Task: estimate the GGA-PBE result for the (010) surface of In2ScAlN4 (Cm) (6.9 Å film).
Answer: electron affinity 3.68 eV

Task: estimate the GGA-PBEsol result for Sc substituting for Ta in TaMoCo6 (P4/mmm) (1 in 4).
Answer: density of states within about 0.4 eV of the Fermi level 1.001 states/eV per atom

Task: estimate the GGA-PBE result for tetragonal RuNi(101) (P4/mmm) (film 12.7 angstroms in thickness).
Answer: surface energy 2.03 J/m2

Q: What does GGA-PBE give for NiAs-type NiBi(10-10) (film 14.2 angstroms in thickness)?
A: The work function is 4.16 eV.

Task: estimate the SevenNet-0 (machine-learned potential) result for hexagonal GeO2 (P63/mmc).
Answer: energy of formation -1.54 eV/atom
Experiment gives GeO2 (quartz form, P3121) a formation enthalpy of -540.1 kJ/mol, or -1.8658 eV/atom (298 K).

Task: estimate the GFN1-xTB (tight binding) result for the Ta_Nb defect in hexagonal WNbS4 (P-6m2) (1/4 substitution).
Answer: density of states within about 0.4 eV of the Fermi level 0.462 states/eV per atom

Q: What does PET-OMat-S+D3(BJ) (machine-learned potential) give for the Vac_Si[0] defect (site 2 of 2) in tetragonal LaSi2NbO8 (I-4m2) (36-atom cell, chemical potentials of the pure elements)?
A: The defect formation energy is 9.53 eV.

Task: estimate the GGA-PBEsol result for a sheet of InGa7Se8.
Answer: electron affinity 3.95 eV

Q: What does revTPSS give for the C_N defect (site 2 of 2) in trigonal B3N2P (P3m1) (1/8 substitution)?
A: The density of states within about 0.4 eV of the Fermi level is 0.042 states/eV per atom.

Q: What does GGA-PBEsol give for SiGe (R-3m)?
A: The energy of formation is 0.02 eV/atom.

Task: estimate the rigid-ion Morse (force field) result for the (010) surface of ZrO2 (Pca21) (5.1 Å film).
Answer: surface energy 2.71 J/m2
When ZrO2 (monoclinic, P21/c) is measured, the mean surface energy is 1.9 J/m² (surface enthalpy, derived from experimental data).

Task: estimate the r²SCAN result for monoclinic GeSiO4(001) (P21) (film 21.1 angstroms in thickness).
Answer: mean distance to the nearest neighbour 1.646 Å, distance between the film's outermost nuclei 20.37 Å and shortest distance between two atoms 1.611 Å